{"compound": "cubic HfC", "space_group": "Fm-3m", "system": "cell parameters taken from TiC", "method": "r²SCAN", "DOS within ~0.2 eV of EF [states/eV per atom]": 0.114}